Simulation summary

crystal & system & theory & remark & result \\
\hline
β-Si3N4(0001) surface with 6.0 NH2/nm² and 6.0 NH/nm² & reaction N-H* + HfCl4 → N-HfCl3* + HCl (first ligand exchange), 1.50 nm² cell & HSE06-D3(BJ)//r2SCAN+rVV10 & not checked against measurements & reaction energy (from the separated reactants to the separated products) -0.41 eV; reaction energy (from the separated reactants to the separated products, at the best site found) -1.01 eV; reaction energy (from the separated reactants to the adsorbed products, before desorption) -0.86 eV; desorption energy of the gaseous product 0.45 eV \\
gas-phase dissociation SeHPh → SeH + Ph & - & PBE0-D3(BJ)//ωB97X-D3(BJ) & not checked against measurements & bond dissociation energy at 0 K 3.15 eV \\
added lanthanum atom in amorphous SiO2 with OH/Si = 1/6 & charge +1, mean over cells & PBEsol on r2SCAN geometries & not checked against measurements; the glass is a bond-switching model; charge or spin leaves the guest in some cells; a saddle is unconfirmed; a lower path may be missing & barrier to migrate 10 Å from its lowest site 4.81 eV \\
hydroxylated m-HfO2(001) (7.6 μ-OH per nm²) & band of the O-H stretch of weakly hydrogen-bonded OH bonded to two Hf (2 modes per cell) at the reacting site after the step O-H* + HfCl4 → O-HfCl3* + HCl, 1.1 nm² cell & r2SCAN+rVV10 & such values missed their lab check in r2SCAN+rVV10; the product may have lower forms; rough for a hydrogen-bonded group & anharmonic wavenumber (Morse estimate) 3544 cm-1 \\